{"formula": "Zr2TiNbN4", "sg": "P4mm, No. 99", "case": "C_N center (next to 4 Nb, 1 Ti and 1 Zr), 1 in 16", "xc": "HSE06", "remark": "doubtful", "energy of substitution [eV]": 0.69}
{"formula": "Mo2S3Te", "case": "2D sheet", "xc": "HISS", "calculated largest gap near EF [eV]": 1.927, "calculated HOMO-LUMO gap [eV]": 1.927}
{"formula": "(10-10)-oriented Ti3Co2Al3 surface", "sg": "P-62m, No. 189", "case": "17.4 Å film", "xc": "vdW-DF-cx", "density of states within about 0.2 eV of the Fermi energy [states/eV per atom]": 0.727}
{"formula": "CdHg2Te3", "sg": "Pm", "case": "Zn substituting for Cd (site 1 of 2), 1 in 4", "xc": "optB88-vdW", "remark": "doubtful: it includes the strain energy of another functional's geometry", "energy of substitution [eV]": -0.02}
{"formula": "Ti2C", "sg": "I41/amd", "case": "K substituting for Ti, 1 in 16", "xc": "r2SCAN", "remark": "doubtful: it includes the strain energy of another functional's geometry", "energy of substitution [eV]": 5.96}
{"formula": "Ta2NbW3Mo6", "sg": "Immm", "case": "(001) surface, 20.1 Å film", "xc": "HSE06", "calculated electronic band gap [eV]": 0.00}
{"formula": "Sc5RuAu4", "sg": "P4/mmm, No. 123", "case": "Lu_Sc center (site 1 of 3), 20% Lu", "xc": "r2SCAN", "density of states within about 0.4 eV of the Fermi energy [states/eV per atom]": 0.576}
{"formula": "In2Al4P5Sb", "sg": "P3m1", "case": "neutral Al vacancy (site 1 of 4), 36-atom cell, from the pure elements", "xc": "HSE06", "remark": "doubtful: it includes the strain energy of another functional's geometry", "defect formation enthalpy ΔHf [eV]": 2.73}
{"formula": "Sr8Sb5S", "sg": "I-4, No. 82", "xc": "r²SCAN+SOC", "density of states within about 0.4 eV of the Fermi energy [states/eV per atom]": 0.474}
{"formula": "Sr2Rh5Ge4", "sg": "Fmmm, No. 69", "case": "Sb_Ge center, 1 in 12", "xc": "r2SCAN", "energy of substitution [eV]": 0.14}
{"formula": "Cd3Zn2Se3S2", "sg": "Cm, No. 8", "xc": "PBEsol+D3(BJ)", "calculated electronic band gap [eV]": 0.82}
{"formula": "CdHg4Te5", "sg": "Imm2", "xc": "r2SCAN", "volume per atom [A^3/atom]": 35.5}
{"formula": "ScNb2Rh9", "sg": "P4/mmm, No. 123", "xc": "PBEsol", "density of states within about 0.4 eV of the Fermi energy [states/eV per atom]": 0.807}
{"formula": "BaZrF6", "sg": "Cmme", "xc": "HSE06", "calculated electronic band gap [eV]": 8.83}
{"formula": "Ti3Ni4", "sg": "R-3", "case": "Pt substituting for Ni (8-fold site), 1 in 16", "xc": "r2SCAN", "lattice constant a [Å]": 11.22, "lattice parameter c [Å]": 5.037, "mean distance between the dopant and its 8 nearest neighbours [Å]": 2.583, "relative change in volume per atom [%]": 1.704}
{"formula": "full-Heusler MnCo2Al", "case": "Cu_Mn center, 1 in 8", "xc": "PBEsol+DMFT", "largest long-lived d-shell local moment in the paramagnetic state [μB]": 3.236, "largest unscreened (instantaneous) d-shell local moment [μB]": 3.460}